First-principles data

* orthorhombic Ga$_{4}$IrCa (space group Pmma), (001) facet, 20.7 Å slab: PET-MAD-S 1.6 (machine-learned potential) E$_{surf}$ 0.97 J/m²
* TaNbGe (space group Pnma), (001) surface, 12.7 Å film: rev-vdW-DF2 (remark: doubtful: it includes the strain energy of another functional's geometry) E$_{surf}$ 2.40 J/m²
* monoclinic Ga$_{2}$InP$_{2}$Sb (space group Cm), (010) facet, 6.2 Å slab: DFT (PBEsol) E$_{surf}$ 0.69 J/m²
* Sc5ZrAu4 (space group P4/mmm), (110) surface, 7.0 Å film: hybrid DFT (HSE06) (remark: doubtful: it includes the strain energy of another functional's geometry) E$_{surf}$ 1.25 J/m²
* orthorhombic PdRb$_{2}$F$_{3}$Cl (space group Amm2), (110) facet, 7.1 Å slab: DFT (r2SCAN) E$_{surf}$ 0.25 J/m²
* tetragonal Co$_{2}$GdB$_{2}$ (space group I4/mmm), (100) facet, 8.8 Å slab: PET-OMat-S (machine-learned potential) E$_{surf}$ 2.54 J/m²
* trigonal ordered Mg$_{0.25}$Cd$_{0.25}$Zn$_{0.5}$Te (space group P3m1), (11-20) facet, 4.4 Å slab: PET-MAD-S 1.6 (machine-learned potential) E$_{surf}$ 0.26 J/m²
* monoclinic ordered In$_{0.2}$Ga$_{0.8}$As$_{0.8}$Sb$_{0.2}$ (space group Cm), (010) facet, 6.2 Å slab: DFT (LDA) (remark: doubtful: it includes the strain energy of another functional's geometry) E$_{surf}$ 0.77 J/m²
* monoclinic Sr$_{5}$Si$_{4}$ (space group C2/m), (010) facet, 9.6 Å slab: DFT (LDA) (remark: doubtful: it includes the strain energy of another functional's geometry) E$_{surf}$ 1.07 J/m²
* La2SbSe (space group R-3m), (11-20) surface, 11.1 Å film: HSEsol (remark: doubtful: it includes the strain energy of another functional's geometry) E$_{surf}$ 1.00 J/m²
* monoclinic Cu$_{2}$AgAu$_{2}$Pd$_{2}$ (space group C2/m), (001) facet, 11.8 Å slab: DFT (r2SCAN) E$_{surf}$ 1.44 J/m²
* orthorhombic Sr$_{3}$SeTe$_{2}$ (space group Immm), (001) facet, 20.6 Å slab: DFT (r2SCAN) E$_{surf}$ 0.61 J/m²
* tetragonal CeSi$_{2}$ (space group I4$_{1}$/amd), (110) facet, 5.7 Å slab: r2SCAN+SOC (remark: doubtful: it includes the strain energy of another functional's geometry) E$_{surf}$ 1.03 J/m²
* CaLa4N4 (space group I4/m), (001) surface, 7.9 Å film: SG4 (remark: doubtful: it includes the strain energy of another functional's geometry) E$_{surf}$ 0.70 J/m²
* orthorhombic Zn$_{2}$AuCa (space group Cmcm), (001) facet, 10.2 Å slab: hybrid DFT (HSE06) (remark: doubtful: it includes the strain energy of another functional's geometry) E$_{surf}$ 0.89 J/m²
* hexagonal ZnZr$_{6}$Sb$_{2}$ (space group P-62m), (10-10) facet, 19.8 Å slab: DFT (PBEsol) E$_{surf}$ 1.77 J/m²
* tetragonal NbTlNa$_{2}$O$_{4}$ (space group I-42m), (100) facet, 5.9 Å slab: DFT (r2SCAN) (remark: doubtful: it includes the strain energy of another functional's geometry) E$_{surf}$ 0.52 J/m²
* tetragonal Pd$_{2}$HfSr (space group P4/mmm), (110) facet, 7.2 Å slab: TM (remark: doubtful: it includes the strain energy of another functional's geometry) E$_{surf}$ 1.10 J/m²
* monoclinic AlGa$_{5}$P$_{4}$As$_{2}$ (space group Cm), (010) facet, 17.5 Å slab: hybrid DFT (HSE06) E$_{surf}$ 0.74 J/m²
* CaAuAs (space group P-6m2), (11-20) surface, 10.8 Å film: rev-vdW-DF2 (remark: doubtful: it includes the strain energy of another functional's geometry) E$_{surf}$ 0.91 J/m²
* hexagonal Cu$_{2}$Hf (space group P6/mmm), (11-20) facet, 8.4 Å slab: PET-OMat-S (machine-learned potential) E$_{surf}$ 1.75 J/m²
* Ca3In3Sn2 (space group Cmcm), (010) surface, 11.6 Å film: hybrid DFT (HSE06) (remark: doubtful: it includes the strain energy of another functional's geometry) E$_{surf}$ 0.45 J/m²
* monoclinic Cu$_{2}$SiTe$_{3}$ (space group Cc), (010) facet, 18.7 Å slab: DFT (LDA) (remark: doubtful: it includes the strain energy of another functional's geometry) E$_{surf}$ 0.51 J/m²
* monoclinic FeTi$_{5}$N$_{6}$ (space group C2/m), (010) facet, 13.4 Å slab: DFT (r2SCAN) (remark: not the ground state) E$_{surf}$ 2.99 J/m²